Relaxed structures from a DFT study of N on Si's site at the C core of the 30° Shockley partial in SiC (F-43m)

They can include metastable forms and reference structures, such as a clean host or a free molecule. Learned potentials proposed many of the starting structures, and made any amorphous part.

The defect in the dipole's cell (C288NSi287, charge +1), relaxed in r2SCAN:
576
Lattice="16.4965 -15.1155 0.7512 15.6266 15.1155 -0.6638 0 0 12.3218" pbc="T T T"
C 9.61 7.213 -0.276
Si 20.344 5.346 -0.166
C 20.324 7.227 -0.17
Si 11.406 7.847 -0.191
Si 22.093 7.858 -0.224
C 11.423 9.742 -0.169
C 16.858 2.198 -0.057
Si 13.291 2.832 -0.093
Si 18.623 2.831 -0.081
C 13.23 4.712 -0.144
C 18.576 4.715 -0.124
Si 15.011 5.34 -0.123
C 14.989 7.225 -0.132
Si 16.769 7.851 -0.127
C 16.771 9.737 -0.101
Si 13.218 10.368 -0.107
Si 18.545 10.361 -0.118
C 18.563 12.247 -0.062
C 13.266 12.26 -0.035
Si 15.063 12.898 -0.014
Si 9.966 -2.231 0.17
Si 20.634 -2.191 0.176
C 22.522 -5.343 0.315
C 24.322 -2.766 0.332
Si 8.258 -4.826 0.371
Si 24.316 -4.688 0.386
C 8.279 -3.005 0.37
C 6.466 -5.389 0.459
Si 4.692 -2.234 0.563
Si 26.149 -2.176 0.653
C 4.699 -0.328 0.692
C 31.679 -0.321 0.848
Si 3.014 0.325 0.755
Si 29.924 0.319 0.899
C 3.237 2.212 0.914
C 26.303 -0.287 0.955
Si 5.06 2.819 0.977
Si 26.523 2.896 1.138
C 5.105 4.704 1.053
C 26.545 4.769 1.171
Si 6.917 5.289 1.176
Si 8.712 7.863 1.237
C 7.305 -0.541 1.262
C 8.775 2.128 1.321
C 24.752 2.348 1.257
C 10.526 4.692 1.326
Si 22.996 5.387 1.288
C 22.985 7.257 1.298
Si 10.574 2.807 1.383
Si 21.274 2.844 1.401
C 15.906 4.71 1.425
C 21.238 4.728 1.365
Si 12.319 5.332 1.379
Si 17.681 5.339 1.416
C 12.305 7.221 1.364
C 17.66 7.224 1.408
Si 19.434 7.849 1.381
Si 14.094 7.85 1.405
C 14.105 9.74 1.433
C 19.431 9.732 1.403
C 23.089 -0.312 1.49
Si 8.986 0.277 1.478
Si 19.602 0.318 1.548
C 14.183 2.196 1.469
C 19.518 2.204 1.463
Si 15.957 2.825 1.471
Si 15.89 10.368 1.45
C 15.929 12.259 1.514
Si 17.711 12.894 1.506
C 12.48 -0.321 1.578
C 17.844 -0.319 1.578
Si 14.263 0.313 1.561
Si 24.727 0.528 1.592
C 14.4 -12.9 1.694
Si 16.182 -12.269 1.673
C 16.231 -10.379 1.731
Si 18.017 -9.753 1.742
C 14.445 -5.343 1.75
Si 16.22 -4.718 1.735
C 10.837 -2.818 1.748
C 16.171 -2.832 1.682
Si 12.601 -2.203 1.687
Si 17.943 -2.204 1.679
Si 12.69 -9.733 1.781
C 12.689 -7.85 1.798
C 18.032 -7.864 1.763
Si 14.465 -7.228 1.765
Si 19.821 -7.241 1.797
C 19.812 -5.35 1.778
Si 10.881 -4.722 1.804
Si 21.6 -4.718 1.825
C 21.558 -2.828 1.761
Si 23.335 -2.162 1.783
C 23.424 -7.91 1.909
Si 9.137 -7.25 1.9
C 9.125 -5.379 1.914
Si 7.371 -2.349 1.871
C 25.221 -5.34 1.962
Si 5.575 -4.768 2.015
C 5.589 -2.887 2.048
Si 27.026 -4.73 2.111
C 27.065 -2.837 2.188
Si 5.751 0.289 2.158
Si 28.882 -2.217 2.264
C 2.175 -0.325 2.291
Si 0.43 0.317 2.334
C 29.028 -0.322 2.418
Si 27.295 0.324 2.505
C 5.984 2.154 2.513
C 27.378 2.227 2.647
Si 25.662 5.387 2.734
Si 7.814 2.74 2.787
Si 23.892 2.948 2.826
C 7.817 4.652 2.763
C 23.878 4.801 2.817
Si 9.61 5.317 2.839
C 9.611 7.222 2.806
C 22.165 2.223 2.941
C 13.222 4.706 2.936
Si 20.345 5.348 2.914
C 14.989 7.223 2.948
C 20.325 7.23 2.91
Si 11.406 7.853 2.891
Si 22.094 7.865 2.855
C 11.421 9.748 2.913
Si 22.225 0.33 3.04
C 11.482 2.184 2.962
C 16.857 2.197 3.021
Si 13.27 2.821 2.988
Si 18.622 2.83 2.998
C 18.576 4.715 2.955
Si 15.007 5.336 2.958
Si 16.77 7.851 2.953
C 16.777 9.74 2.979
Si 13.216 10.371 2.976
Si 18.556 10.366 2.962
C 13.258 12.263 3.049
C 18.598 12.259 3.014
C 15.174 -0.319 3.111
C 20.487 -0.313 3.115
Si 11.572 0.307 3.109
Si 16.939 0.312 3.1
Si 15.053 12.898 3.069
C 17.058 -12.902 3.203
Si 18.853 -12.271 3.215
C 13.5 -2.832 3.232
C 18.854 -2.834 3.245
Si 15.266 -2.204 3.206
C 9.772 -0.344 3.158
Si 13.527 -12.262 3.254
C 13.566 -10.371 3.305
C 18.907 -10.383 3.283
Si 20.704 -9.765 3.336
Si 15.346 -9.746 3.282
C 15.353 -7.857 3.301
Si 11.799 -7.226 3.348
Si 17.136 -7.233 3.3
C 11.778 -5.34 3.335
C 17.12 -5.346 3.284
Si 13.549 -4.716 3.288
Si 18.903 -4.721 3.301
Si 9.942 -2.217 3.301
Si 20.63 -2.198 3.261
C 10.032 -7.862 3.413
C 20.725 -7.871 3.351
Si 22.522 -7.251 3.424
C 22.525 -5.34 3.393
C 24.332 -2.755 3.408
C 6.455 -5.373 3.539
Si 8.219 -4.747 3.462
Si 24.32 -4.683 3.464
C 8.184 -2.826 3.469
Si 4.76 -2.243 3.638
Si 26.179 -2.187 3.73
C 4.932 -0.35 3.739
Si 3.13 0.306 3.82
C 31.649 -0.322 3.937
C 26.419 -0.319 4.047
Si 29.901 0.319 3.991
Si 24.773 0.527 3.957
C 3.257 2.199 3.991
Si 5.066 2.813 4.055
C 5.106 4.707 4.131
Si 26.537 2.904 4.224
C 24.782 2.343 4.343
C 26.551 4.775 4.253
Si 6.908 5.316 4.263
Si 8.711 7.87 4.319
C 8.752 2.126 4.412
C 10.521 4.691 4.409
C 21.236 4.73 4.446
Si 22.994 5.391 4.375
C 12.305 7.221 4.443
C 22.983 7.259 4.379
C 14.184 2.196 4.545
C 19.514 2.204 4.543
Si 10.556 2.799 4.469
Si 15.957 2.826 4.549
Si 21.27 2.846 4.483
C 15.907 4.71 4.505
Si 12.315 5.331 4.46
Si 17.681 5.338 4.496
C 17.659 7.222 4.489
Si 19.433 7.848 4.462
Si 14.094 7.85 4.485
C 14.107 9.74 4.512
C 19.428 9.729 4.487
Si 15.892 10.369 4.529
C 12.517 -0.323 4.648
C 23.197 -0.276 4.595
Si 14.277 0.312 4.632
Si 19.588 0.318 4.635
C 15.934 12.259 4.587
Si 17.718 12.895 4.576
C 17.832 -0.319 4.659
C 14.393 -12.899 4.776
Si 16.178 -12.268 4.755
C 16.229 -10.378 4.812
Si 18.016 -9.75 4.823
C 18.033 -7.861 4.844
Si 14.464 -7.225 4.846
C 14.441 -5.339 4.832
Si 16.218 -4.717 4.816
C 10.848 -2.845 4.831
C 16.166 -2.831 4.763
C 21.575 -2.816 4.84
Si 12.605 -2.207 4.764
Si 17.938 -2.204 4.76
Si 8.916 0.268 4.812
Si 12.692 -9.727 4.863
C 12.688 -7.842 4.881
Si 19.823 -7.238 4.879
C 19.816 -5.345 4.858
Si 10.885 -4.728 4.883
Si 21.607 -4.712 4.906
Si 23.364 -2.144 4.871
C 23.42 -7.893 4.994
Si 9.136 -7.249 4.962
C 9.125 -5.381 4.963
C 25.22 -5.335 5.043
Si 5.571 -4.77 5.107
Si 7.333 -2.297 5.115
Si 27.025 -4.728 5.197
C 5.576 -2.9 5.159
C 27.06 -2.836 5.282
C 2.196 -0.324 5.332
Si 28.875 -2.21 5.353
Si 0.443 0.317 5.389
Si 5.714 0.292 5.383
C 29.004 -0.315 5.522
Si 27.248 0.337 5.606
C 5.956 2.177 5.606
C 7.338 -0.486 5.687
C 27.378 2.232 5.733
C 7.812 4.668 5.845
Si 25.657 5.392 5.815
Si 7.797 2.762 5.865
Si 23.897 2.908 5.895
C 23.882 4.782 5.892
Si 9.609 5.323 5.92
C 9.611 7.226 5.886
Si 22.093 7.861 5.936
C 11.504 2.188 6.039
C 22.162 2.225 6.015
C 13.228 4.712 6.016
C 18.576 4.714 6.036
Si 15.01 5.339 6.037
Si 20.344 5.347 5.994
C 14.99 7.224 6.028
C 20.324 7.227 5.991
Si 11.407 7.853 5.971
Si 16.77 7.851 6.034
C 11.425 9.746 5.992
Si 18.548 10.361 6.042
Si 22.259 0.342 6.101
C 16.858 2.198 6.101
Si 13.28 2.829 6.064
Si 18.622 2.83 6.078
C 16.773 9.737 6.06
Si 13.22 10.371 6.054
C 18.568 12.247 6.097
C 13.268 12.262 6.126
Si 15.065 12.898 6.147
C 15.171 -0.317 6.198
C 20.503 -0.307 6.177
Si 11.667 0.308 6.191
Si 16.937 0.312 6.183
C 17.061 -12.903 6.278
Si 13.526 -12.263 6.338
Si 18.856 -12.274 6.291
C 13.494 -2.827 6.32
C 18.857 -2.832 6.321
Si 15.264 -2.202 6.29
Si 20.634 -2.191 6.335
C 9.971 -0.354 6.288
C 13.567 -10.371 6.386
C 18.908 -10.385 6.359
Si 20.704 -9.768 6.416
Si 15.346 -9.746 6.362
C 15.355 -7.857 6.381
C 20.724 -7.873 6.433
Si 11.795 -7.219 6.434
Si 17.137 -7.233 6.38
C 11.769 -5.33 6.428
C 17.121 -5.345 6.363
Si 13.545 -4.713 6.372
Si 18.904 -4.719 6.38
Si 9.983 -2.241 6.392
C 10.023 -7.846 6.496
Si 22.519 -7.25 6.51
C 22.523 -5.342 6.478
Si 8.251 -4.811 6.534
Si 24.317 -4.686 6.547
C 8.272 -2.989 6.533
C 24.322 -2.765 6.493
C 6.463 -5.388 6.62
Si 4.702 -2.235 6.718
Si 26.149 -2.175 6.814
C 4.733 -0.339 6.833
Si 3.044 0.318 6.912
C 31.681 -0.321 7.01
C 26.303 -0.286 7.116
Si 29.925 0.319 7.06
C 3.237 2.209 7.078
Si 5.056 2.818 7.135
C 5.101 4.706 7.221
Si 26.523 2.896 7.299
C 26.546 4.769 7.332
C 7.37 -0.494 7.434
C 24.752 2.349 7.418
Si 6.908 5.302 7.352
Si 22.997 5.391 7.449
Si 8.712 7.866 7.402
C 8.794 2.15 7.465
Si 10.579 2.816 7.539
C 10.532 4.701 7.486
C 21.239 4.731 7.526
Si 12.322 5.337 7.539
C 12.308 7.225 7.524
C 22.985 7.262 7.46
Si 19.435 7.852 7.542
C 14.192 2.2 7.625
C 19.519 2.205 7.623
Si 15.963 2.829 7.629
Si 21.275 2.846 7.561
C 15.91 4.713 7.585
Si 17.684 5.341 7.576
C 17.662 7.225 7.569
Si 14.096 7.853 7.566
C 14.107 9.742 7.594
C 19.433 9.734 7.565
Si 15.893 10.37 7.611
C 17.846 -0.317 7.736
C 23.088 -0.312 7.65
Si 14.29 0.317 7.733
Si 19.603 0.319 7.707
C 15.933 12.26 7.674
Si 17.718 12.894 7.664
Si 16.183 -12.27 7.835
C 16.173 -2.831 7.841
Si 17.944 -2.203 7.839
C 12.53 -0.316 7.766
Si 8.993 0.296 7.755
Si 24.727 0.529 7.752
C 14.401 -12.9 7.855
C 16.231 -10.38 7.892
Si 18.017 -9.754 7.903
Si 12.69 -9.732 7.941
C 18.032 -7.864 7.924
Si 14.465 -7.227 7.924
C 14.445 -5.342 7.909
C 19.812 -5.349 7.939
Si 16.221 -4.717 7.894
C 21.558 -2.827 7.922
Si 12.611 -2.198 7.863
Si 23.335 -2.162 7.944
C 12.69 -7.849 7.958
Si 19.821 -7.24 7.96
Si 10.881 -4.711 7.987
Si 21.6 -4.717 7.988
C 10.841 -2.806 7.959
Si 7.357 -2.293 8.011
C 23.421 -7.902 8.083
Si 9.136 -7.24 8.062
C 9.123 -5.364 8.079
C 25.221 -5.338 8.125
Si 5.576 -4.761 8.175
C 5.592 -2.887 8.209
Si 27.026 -4.729 8.272
C 27.066 -2.836 8.349
Si 5.793 0.268 8.286
Si 28.882 -2.216 8.425
C 2.189 -0.326 8.446
Si 0.438 0.316 8.492
C 29.028 -0.322 8.578
Si 27.295 0.324 8.666
C 5.99 2.14 8.667
C 27.378 2.226 8.808
Si 7.822 2.692 8.933
C 7.829 4.623 8.942
Si 25.662 5.388 8.894
Si 23.892 2.949 8.987
C 23.878 4.803 8.978
Si 9.615 5.308 9.001
C 9.61 7.216 8.968
Si 22.098 7.872 9.016
C 11.514 2.196 9.117
C 22.165 2.225 9.101
Si 13.291 2.831 9.144
C 13.23 4.713 9.095
C 18.579 4.718 9.116
Si 15.013 5.341 9.118
Si 20.347 5.351 9.074
C 14.992 7.227 9.109
C 20.328 7.235 9.071
Si 11.405 7.851 9.051
Si 16.773 7.854 9.114
C 11.421 9.746 9.074
C 16.78 9.742 9.14
Si 13.216 10.37 9.136
Si 18.559 10.368 9.122
Si 22.225 0.331 9.2
C 16.863 2.2 9.181
Si 18.626 2.833 9.158
C 13.258 12.262 9.209
C 18.601 12.261 9.176
Si 15.054 12.897 9.228
C 15.197 -0.317 9.278
C 20.487 -0.312 9.276
Si 11.632 0.33 9.286
Si 16.952 0.314 9.264
C 17.06 -12.904 9.365
Si 13.528 -12.263 9.415
Si 18.854 -12.274 9.375
C 18.906 -10.385 9.445
Si 15.346 -9.746 9.442
C 17.12 -5.345 9.444
C 13.513 -2.834 9.398
C 18.855 -2.833 9.405
Si 15.277 -2.203 9.369
Si 20.631 -2.197 9.422
C 13.567 -10.372 9.465
Si 20.702 -9.766 9.499
C 15.354 -7.858 9.461
C 20.723 -7.871 9.515
Si 11.803 -7.23 9.51
Si 17.136 -7.233 9.46
C 11.786 -5.348 9.5
Si 13.555 -4.719 9.45
Si 18.903 -4.72 9.461
Si 9.937 -2.173 9.51
C 9.8 -0.242 9.496
C 10.033 -7.86 9.573
Si 22.52 -7.249 9.592
C 22.524 -5.339 9.558
Si 8.221 -4.724 9.623
Si 24.319 -4.683 9.627
C 8.181 -2.783 9.631
C 24.331 -2.755 9.57
C 6.459 -5.362 9.702
Si 4.765 -2.242 9.794
Si 26.179 -2.188 9.892
C 4.951 -0.351 9.893
Si 3.136 0.303 9.975
C 31.651 -0.322 10.094
Si 29.902 0.319 10.15
Si 24.773 0.527 10.118
C 26.419 -0.319 10.208
C 3.264 2.196 10.152
Si 5.075 2.809 10.201
C 5.109 4.7 10.292
Si 26.537 2.903 10.384
C 26.551 4.774 10.413
Si 6.915 5.295 10.427
C 24.782 2.342 10.504
Si 22.995 5.392 10.536
C 22.984 7.261 10.539
Si 8.711 7.863 10.48
C 8.87 1.923 10.619
Si 10.601 2.777 10.634
Si 21.271 2.847 10.645
C 10.521 4.672 10.567
C 21.237 4.731 10.607
Si 12.319 5.325 10.619
C 12.303 7.216 10.604
C 17.661 7.225 10.65
Si 14.094 7.849 10.645
Si 19.435 7.85 10.624
C 19.43 9.733 10.65
C 14.194 2.2 10.707
C 19.515 2.205 10.705
Si 15.965 2.829 10.71
C 15.91 4.714 10.666
Si 17.685 5.341 10.657
C 14.106 9.739 10.672
Si 15.892 10.368 10.689
C 15.933 12.259 10.748
Si 17.717 12.895 10.736
C 12.551 -0.32 10.81
C 17.838 -0.318 10.824
C 23.197 -0.275 10.756
N 9.162 0.334 10.804
Si 14.302 0.316 10.797
Si 19.592 0.32 10.798
C 14.393 -12.9 10.936
Si 16.177 -12.268 10.915
C 16.172 -2.832 10.926
Si 12.621 -2.208 10.925
Si 17.943 -2.203 10.923
C 16.228 -10.378 10.973
Si 12.693 -9.731 11.023
Si 18.014 -9.75 10.983
C 18.032 -7.86 11.005
C 12.691 -7.848 11.041
Si 14.466 -7.228 11.007
Si 19.821 -7.237 11.04
C 14.446 -5.342 10.993
C 19.816 -5.345 11.019
Si 10.893 -4.737 11.042
Si 16.221 -4.718 10.977
C 10.865 -2.854 10.988
C 21.575 -2.814 11.002
Si 23.364 -2.144 11.032
Si 9.137 -7.249 11.12
C 9.129 -5.377 11.119
Si 21.606 -4.71 11.068
C 23.422 -7.907 11.158
C 25.22 -5.34 11.205
Si 5.574 -4.768 11.271
C 5.574 -2.891 11.326
Si 7.348 -2.308 11.28
Si 27.024 -4.731 11.358
C 27.06 -2.838 11.443
Si 28.875 -2.211 11.514
C 2.193 -0.323 11.488
Si 0.44 0.316 11.547
Si 5.657 0.318 11.546
C 29.004 -0.315 11.681
Si 27.248 0.336 11.766
C 5.975 2.166 11.759
C 27.377 2.231 11.894
Si 7.835 2.673 12.022
C 7.831 4.609 11.986
Si 25.657 5.389 11.974
C 7.11 -0.627 12.118
Si 23.897 2.907 12.055
C 23.882 4.781 12.053
Si 9.613 5.305 12.077
C 9.883 -0.268 12.207
C 11.52 2.197 12.205
C 22.162 2.225 12.177
C 20.504 -0.306 12.341
Si 11.649 0.325 12.302
Si 16.94 0.312 12.349
Si 22.259 0.342 12.263
C 17.062 -12.903 12.438
Si 18.857 -12.273 12.449
C 15.175 -0.318 12.364
Si 13.526 -12.264 12.499
C 13.567 -10.372 12.547
C 18.908 -10.384 12.518
Si 15.345 -9.747 12.524
C 15.355 -7.858 12.543
Si 17.136 -7.233 12.542
C 17.122 -5.345 12.526
Si 13.549 -4.717 12.531
Si 18.904 -4.719 12.542
C 13.501 -2.831 12.479
C 18.858 -2.832 12.484
Si 15.269 -2.203 12.451
Si 20.704 -9.77 12.574
C 20.724 -7.875 12.592
Si 11.798 -7.228 12.592
C 11.777 -5.344 12.581
C 10.024 -7.849 12.653
Si 22.52 -7.253 12.668
